{"formula": "Fe2CoMn", "sg": "Imm2", "xc": "LDA", "remark": "doubtful", "calculated electronic band gap [eV]": 0.0}
{"formula": "wurtzite ZnS", "sg": "P63mc", "case": "+1% biaxial strain in the (0001) plane", "measured": "unstrained ZnS (2H, P63mc): band gap 3.91 eV (2 K, gap at Gamma)", "xc": "r²SCAN", "calculated electronic band gap [eV]": 2.6}
{"formula": "KPbCO3F", "sg": "P-6m2", "xc": "GGA-PBE", "calculated electronic band gap [eV]": 3.2}
{"formula": "orthorhombic InGaAlP3", "sg": "Imm2, orthorhombic", "case": "under biaxial strain of +2% in the (001) plane, other dimensions fixed", "xc": "LDA", "calculated electronic band gap [eV]": 1.0}
{"formula": "orthorhombic ordered Mg0.75Zn0.25Se", "sg": "Cmmm, orthorhombic", "xc": "HSE06@PBE", "calculated electronic band gap [eV]": 1.2}
{"formula": "rhombohedral ordered Sc0.5Ga0.5N", "sg": "R-3m, rhombohedral", "xc": "GGA-PBEsol", "calculated electronic band gap [eV]": 1.4}
{"formula": "Be3ZnO4", "sg": "Amm2", "case": "+2.25% uniaxial strain along [010]", "xc": "GW (G0W0@PBE)", "calculated electronic band gap [eV]": 5.8}
{"formula": "tetragonal Cd3STe2", "sg": "I-4m2, tetragonal", "case": "under biaxial strain of +2% in the (100) plane, other dimensions fixed", "xc": "HSE", "calculated electronic band gap [eV]": 1.2}
{"formula": "triclinic AgAlPt2F12", "sg": "P-1, triclinic", "xc": "HSE", "calculated electronic band gap [eV]": 2.8}
{"formula": "NiAl", "sg": "R-3m", "measured": "NiAl (CsCl structure, Pm-3m): band gap 0 eV (metallic, no gap)", "xc": "r²SCAN", "calculated electronic band gap [eV]": 0.0}
{"formula": "hexagonal AlBNAs", "sg": "P-6m2, hexagonal", "xc": "PBEsol+D3", "calculated electronic band gap [eV]": 0.6}
{"formula": "tetragonal SiWO5", "sg": "I4mm, tetragonal", "xc": "revTPSS", "calculated electronic band gap [eV]": 1.7}